First-principles data

Crystal; Space group; System; Method; Remark; Result
α-Al2O3 (0001) (hydroxylated, bridging OH: 15.3 nm⁻²); -; "surface O atom (bonded to H and 2 Al, and to Hf of the adsorbate; donating 2 H bonds to O; level with the adsorbate-free surface's top heavy atom; one of 2 alike) beside the adsorbed product of the step O-H* + Hf(NEtMe)4 → O-Hf(NEtMe)3* + HNEtMe, adsorbate coverage of 0.73 per nm²"; r2SCAN+rVV10; the product may have lower forms; "bond length O-H 0.98 Å; shortest bond length O-Al 1.84 Å; longest bond length O-Al 2.04 Å; bond length O-Hf (to the adsorbate) 2.32 Å; shortest hydrogen-bond length from H to its acceptor (donated to O) 1.98 Å"
reaction Al(CH3CH(CH2)CH3)2(acac)* → Al(CH3CH(CH2)CH3)2* + acac* on Al/Cu-terminated η2-CuAl(001) (axes b < c < a); -; acac: acetylacetonate; RPBE//rev-vdW-DF2; this method puts whole depositions too far uphill; reaction energy (each species adsorbed separately) 0.41 eV
zinc-blende SiGe; -; manganese atom occupying a silicon lattice site, an ordered alloy, charge +1, spin 1, about Td symmetry, nucleus: Si with 4 Ge at 2.40 Å, 5.55 Å from the atom with the most spin, mean of 6 alike; HSE06; "may be spin-contaminated; the isotropic part lacks core polarization"; "principal ²⁹Si hyperfine value (smallest in size) -0.37 MHz; principal ²⁹Si hyperfine value (middle in size) -0.44 MHz; principal ²⁹Si hyperfine value (largest in size) -1.15 MHz"
Hf1 O2; Pca21; complex formed by a magnesium atom occupying a hafnium lattice site and a vacant oxygen site, charge -1, spin 1/2, on the O site with 3 Hf at a mean 2.10 Å, about C1 symmetry, nucleus: Mg with 6 O at 2.10 to 2.47 Å, part of the defect, 3.95 Å from the atom with the most spin; PBEsol on HSE06 geometries; the electron may be partly the host's own; "quadrupole coupling eQVzz/h of ²⁵Mg -7.08 MHz; net spin on the atom (in its Voronoi cell) 0.123 electrons"
amorphous In-Ga-Zn oxide (In:Ga:Zn = 1:4:1); -; "Ga atom (bonded to 4 O; 3.80 Å from the defect) at interstitial H (charge -1; as H on metal; nearest metals Ga at 1.7 Å, Zn at 1.9 Å, Ga at 2.5 Å, Ga at 2.6 Å and Ga at 3.2 Å)"; LAK on r2SCAN geometries; "such values missed their lab check; a learned potential made the glass; usually not the lowest form at this charge"; quadrupole coupling C_Q of ⁷¹Ga 17.3 MHz
substitutional Cr on the Mo site with an adjacent H adatom in freestanding single-layer 2H-MoTe2; -; -; HSE06; "the same atoms are lower as another defect; may be a broken-symmetry spin state; such sites, shapes and spins missed their lab check"; "net spin moment (charge +1) 0.0 μB; net spin moment (charge 0) 1 μB; net spin moment (charge -1) 2 μB; net spin moment (charge -2) 3 μB"
oxidation of the Si–Si bond in the silicon cluster model SiH(SiH3)(OH)-SiH3 by ClO⁻ in aqueous solution; -; one-step oxidation, [etchant] = 1 M, 3 extra explicit H2O; DLPNO-CCSD(T)/CBS//B3LYP-D4 plus ωB97M-V/SMD solvation; this method missed its lab check; "Gibbs energy of the reactant complex relative to the separated reactants (25 °C) 15.5 kJ/mol; Gibbs energy of the transition state relative to the separated reactants (2 Si-O bonds form, Si-Si breaks and O-Cl breaks, 25 °C) 42.7 kJ/mol; Gibbs energy of the product complex relative to the separated reactants (25 °C) -490.1 kJ/mol"
HfZrO4; Pc; S on O's site, on the O site with 1 Hf + 2 Zr neighbours at a mean 2.11 Å, net spin 0 μB at charge 0 and 1 μB at charge -1, in a metastable form at charge 0; DD-r2SCAN; such values missed their lab check; vertical photoionization energy (electron release from charge -1) 1.56 eV
near-interface O_N in the pseudomorphic Al0.25Ga0.75N/GaN(0001) heterostructure; -; 4.2 Å deep in GaN, interface 1, Ga-face (0001) GaN/Al0.25Ga0.75N; HISS; "one site in one model; shallow levels aren't counted"; stable charge across the gap of GaN 1 e
gas-phase reaction of Si(CH3)3(N(CH3)2) with HBr giving SiBr(CH3)3 and HN(CH3)2; -; -; transition-state theory with Eckart tunneling on PW6B95-D3(BJ)//ωB97X-D3(BJ); "the same calculation in ωB97M-V missed its lab check on rates; overstated, as the saddle lies below the reactants"; "log10 of the rate constant in cm³ molecule⁻¹ s⁻¹ (100 °C, high-pressure limit) -15.5; log10 of the rate constant in cm³ molecule⁻¹ s⁻¹ (200 °C, high-pressure limit) -15.3; log10 of the rate constant in cm³ molecule⁻¹ s⁻¹ (300 °C, high-pressure limit) -15.1; log10 of the rate constant in cm³ molecule⁻¹ s⁻¹ (400 °C, high-pressure limit) -15.0"
previously adsorbate-free (110) face of rutile-structure GeO2 loaded with 2.8 HF per square nanometer; -; removal of one surface atom as H2O(g), surface unit cell of 1.07 nm²; HSE06//r2SCAN+rVV10; "not checked against measurements; an upper bound; sensitive to the slab's thickness"; removal energy (at the easiest site found, with any ligands taken from the surface) 3.06 eV
adsorbed layer of O atoms on Al-terminated NiAl(100); -; 1.0 nm² surface supercell; rev-vdW-DF2; "not checked against measurements; the surface itself rearranges; may be far too high, as forms that rebuild the surface were set aside"; mean formation energy per adsorbate (8.0 per nm², against O2(g)) -4.63 eV
the aqueous cleavage of the Mo-O bond of MoO2(OH)-OMoO2OH (a cluster model of MoO3) by HF2⁻; -; 1 further explicit water, etchant at 1 mol/L, a path on which the metal first binds the new group; ωB97M-V/C-PCM//B3LYP-D4; "this method missed its lab check; the change with temperature is unreliable; the metal has fewer neighbors than in many solids, so may react far more easily than its film; the metal may hold too few waters; with so few waters the barrier may be far off; ωB97M-V's barriers on metals are below measured ones; forms with a further bridge, which can be much lower, were left out"; log10 of the Eyring rate per bond in s⁻¹ (80 °C, 1 mol/L of etchant) 8.0
a-In-Ga-O (cation ratio In:Ga = 2:1); -; "O atom (bonded to 2 In and 1 Ga; 3.29 Å from the defect) at an O vacancy (charge 0; the missing O was bonded to 3 In; nearest metals In at 1.7 Å, In at 2.0 Å, In at 2.2 Å, In at 3.2 Å and In at 3.3 Å)"; HSE06 on r2SCAN geometries; "such values missed their lab check; a learned potential made the glass"; quadrupole coupling C_Q of ¹⁷O 5.61 MHz
β-Si3N4(0001) with surface densities of 6.0 NH2/nm² and 6.0 NH/nm²; -; etch step (*N)2(*NH)SiF + HF(g) + HF(g) → (*N)(*NH)SiF2 + *NH + HF(g) (HF breaking the Si-N back bond (to *N), with a second HF as the proton's relay), surface unit cell of 1.50 nm²; ωB97M-V//r2SCAN+rVV10 with a CCSD(T) cluster correction; "not checked against measurements; a better way to the gas may need less"; desorption energy of the gaseous product 0.32 eV
otherwise H-covered Si0.75Ge0.25(001)-2×1; -; "band of the rock of SiH3 bonded to Si (mixed with the motion of the slab's own bonds; 4 modes per cell) at the reacting site after the step Si2H6(g) → SiH3* + SiH3* (at the two atoms of one dimer (bare Si and bare Si)), 2.4 nm² cell"; PBEsol; "not checked against measurements; the product may have lower forms"; infrared intensity (per cell, field normal to the surface) 0.8 km/mol
monoclinic ZrO2; -; ruthenium atom occupying a zirconium lattice site, charge +2, spin 1, about C1 symmetry, nucleus: O with 1 Ru at 2.11 Å, 3 Zr at 2.22 to 2.32 Å and 2 O at 2.38 to 2.40 Å, 2.11 Å from the atom with the most spin; r2SCAN on HSE06 geometries; "the ground state is unsure; in a test radical the isotropic part was over 25% off the all-electron value"; "isotropic ¹⁷O hyperfine coupling a 1.18 MHz; axial ¹⁷O hyperfine coupling b (A∥ = a + 2b) 3.99 MHz"
low-cristobalite SiO2(101) (single-silanol coverage: 4.9 nm⁻²); -; "band of the O-H stretch of hydrogen-bonded OH bonded to Si (the higher in wavenumber of 2 such; one mode per cell) at the reacting site after the step O-Hf(C5H5)(NMe2)2* → O-HfH(C5H5)(NMe2)* + MeN=CH2 (earlier: HfCp(NMe2)3 binds at O-H and loses NMe2 as HNMe2), 1.6 nm² supercell"; PBEsol; "not checked against measurements; the product may have lower forms"; infrared intensity (per cell, field normal to the surface) 330 km/mol
clean (110) surface of molybdenum; -; "band of the C-H stretch of CH3 bonded to C (the higher in wavenumber of 2 such; one mode per cell) at the reacting site after the step ZnEt2 → ZnEt* + Et*, 1.1 nm² supercell"; r2SCAN+rVV10; "not checked against measurements; the product may have lower forms"; infrared intensity (per cell, field normal to the surface) 3.9 km/mol
wurtzite GaN; P63mc; F on N's site next to Sn on Ga's site, in its lowest form at each charge; r2SCAN; not checked against measurements; "lowest principal value of the elastic dipole (positive if it expands the crystal) (charge +1, Fermi level at the valence band top) 11.4 eV; middle principal value of the elastic dipole (positive if it expands the crystal) (charge +1, Fermi level at the valence band top) 13.8 eV; highest principal value of the elastic dipole (positive if it expands the crystal) (charge +1, Fermi level at the valence band top) 17.0 eV"
gaseous Mg(EtCp)(OH); -; name: (ethylcyclopentadienyl)(hydroxo)magnesium; G0W0@ωB97X-D3(BJ)//ωB97X-D3(BJ); not checked against measurements; "binding energy of occupied level 2 (counted from the highest, with levels of like energy grouped) 8.8 eV; binding energy of occupied level 3 (counted from the highest, with levels of like energy grouped) 10.5 eV; binding energy of occupied level 4 (counted from the highest, with levels of like energy grouped) 12.3 eV; binding energy of occupied level 5 (counted from the highest, with levels of like energy grouped) 12.9 eV; binding energy of occupied level 6 (counted from the highest, with levels of like energy grouped) 13.4 eV; binding energy of occupied level 7 (counted from the highest, with levels of like energy grouped) 13.7 eV"
gas-phase dissociative ionization e⁻ + PGMEA → CH3OCH2CHCH3 + OAc⁺ (rearranged) + 2 e⁻; -; parent molecule: 1-methoxy-2-propyl acetate; CCSD(T)//ωB97X-D3(BJ); -; thermochemical threshold energy at 0 K 11.55 eV
A-La2O3; -; complex formed by a hafnium atom occupying a lanthanum lattice site and a strontium atom occupying a lanthanum lattice site, charge +1, spin 1/2, about C1 symmetry, nucleus: Hf with 5 O at 2.01 to 2.12 Å, part of the defect, 3.1 Å from the atom with the most spin; HSE06; a lower, rearranged state exists; "net spin on the atom (in its Voronoi cell) -0.011 electrons; net p spin on the atom (in its PAW sphere) -0.001 electrons; net d spin on the atom (in its PAW sphere) -0.008 electrons"
bare Cu(111); -; "surface Cu atom (bonded to 9 Cu, and to O of the adsorbate; 0.1 Å above the adsorbate-free surface's top heavy atom; one of 3 alike) beside the adsorbed product of the step H2O → OH* + H* (H2O dissociates at a bond to H), coverage 1.14 per nm²"; r2SCAN on r2SCAN+rVV10 geometries; the product may have lower forms; "Bader charge of Cu (ground state) 0.19 e; Bader charge of Cu (with the core hole, counting its charge) 0.68 e; range of the initial-state Cu 2p3/2 shifts over the like atoms (highest less lowest) 0.08 eV"
interstitial hydrogen in amorphous indium silicon oxide (In:Si = 14:1); -; sample #1, 152 atoms; HSE06 (relaxed in HSE06) + transition-state theory with r2SCAN prefactors; "a learned potential made the glass; the activation energy is too high, to judge by measurements on In-Ga-Zn oxides"; "activation energy of the defect's diffusivity (charge +1, 100 to 400 °C) 1.25 eV; log10 of the diffusivity's Arrhenius prefactor in cm²/s (charge +1, 100 to 400 °C) -1.5"
O1 Zn1; P63mc; Cu_Zn at an (a+c)-type threading mixed dislocation, Burgers vector b = 1/3⟨11-23⟩, ξ ∥ [0001], glide plane (1-100), most stable core structure found, defect spacing of 10.4 Å along the dislocation line; r2SCAN; not checked against measurements; transition level above the bulk valence band (+1/0, in the bulk) 0.09 eV
B1 N1; F-43m; complex formed by a beryllium atom occupying a boron lattice site and a vacant nitrogen site, lowest formation energy configuration for each q; r2SCAN; not checked against measurements; "lowest principal value of the elastic dipole (positive if it expands the crystal) (charge 0) -2.0 eV; middle principal value of the elastic dipole (positive if it expands the crystal) (charge 0) 2.8 eV; highest principal value of the elastic dipole (positive if it expands the crystal) (charge 0) 2.8 eV"
β-Ga2O3; C2/m; Be on Ga's site next to Ge on Ga's site, charge +1, spin 1/2, on the Ga site with 4 O at a mean 1.84 Å and the Ga site with 4 O at a mean 1.84 Å, about C1 symmetry, nucleus: O with 1 Be at 1.60 Å and 2 Ga at 1.84 to 1.95 Å, 2.65 Å from the atom with the most spin; HSE06; -; net p spin on the atom (in its PAW sphere) 0.026 electrons
amorphous Si2N2O with 1.7 NH2, 3.4 OH and 3.4 NH per nm²; -; recoil ejection of O from the surface, kick along the outward normal to the O atom, which has 2 O-Si bonds to the surface and lies 2.79 Å below the highest atom, 1.18 nm² cell at 0 K; r2SCAN; "not checked against measurements; a learned potential made the glass"; frozen-atom removal energy (to take neutral O far away with every atom frozen) 9.54 eV
clean (111) surface of rhodium; -; "Ta atom (in Cl4Ta; bonded to 4 Cl, and to 3 Rh of the surface) of the adsorbed product of the step TaCl5 → TaCl4* + Cl*, adsorbate coverage of 1.01 per nm²"; RPBE ΔSCF on r2SCAN+rVV10 geometries; "its lab check passed, but had no case like this; its calibration, in a metal, may not carry over; the product may have lower forms; less sure for a transition metal in a compound"; core-level Ta 4f7/2 binding energy (from the Fermi level, calibrated to one measured line) 24.14 eV
Mo(N(CH3)2)4 + Si2H6 → MoH(N(CH3)2)3 + CH3N(CH3)SiH2SiH3 (gas phase); -; -; transition-state theory with Eckart tunneling on PW6B95-D3(BJ)//ωB97X-D3(BJ); "not checked against measurements; needs a change of spin, so may be far slower"; "log10 of the rate constant in cm³ molecule⁻¹ s⁻¹ (100 °C, singlet path, high-pressure limit) -18.6; log10 of the rate constant in cm³ molecule⁻¹ s⁻¹ (200 °C, singlet path, high-pressure limit) -17.9; log10 of the rate constant in cm³ molecule⁻¹ s⁻¹ (300 °C, singlet path, high-pressure limit) -17.4; log10 of the rate constant in cm³ molecule⁻¹ s⁻¹ (400 °C, singlet path, high-pressure limit) -17.1"
(0001) face of bare cobalt; -; ordered monolayer of the thiol C12H26S (R-SH → RS* + ½ H2, R = dodecyl), Γ = 4.76 molecules nm⁻², 1/cell; r2SCAN+rVV10 on rev-vdW-DF2 geometries; not checked against measurements; "reaction energy per molecule (from the uncoated surface and the gas, negative if favourable) -2.65 eV; work function of the uncoated surface 5.09 eV"